First-principles data

formula; system; method; remark; shortest edge length of the pseudo-cubic unit cell [Å]; intermediate pseudocubic lattice constant [Å]; longest pseudocubic axis [Å]
cation-anion co-doped HfO2 (La on 3.12% of metal sites, H on 1.56% of anion sites) in the antipolar orthorhombic Pbca phase; σ = 0, single SQS configuration, Hf31LaO63H; r²SCAN; not checked against measurements; 5.025; 5.081; 5.240
monoclinic (P21/c) HfO2 where Gd occupies 12.5% of the cation sites and F occupies 6.25% of the anion sites; σ = 0, single SQS configuration, Hf28Gd4O60F4; r²SCAN; not checked against measurements; 5.189; 5.215; 5.352